First-principles data

When the (100) surface of NiIn3 [P42/mnm] (10.1 Å film) is calculated with vdW-DF-cx, the theoretical band-gap energy is 0.00 eV.
When Ti substituting for Zr (4-fold site) in Zr3GeO8 [I-42m] (1 in 6) is calculated with DD-RSH-CAM, the theoretical widest band gap in the vicinity of the Fermi level is 6.087 eV and the theoretical energy separation between the highest filled and lowest empty states is 6.087 eV.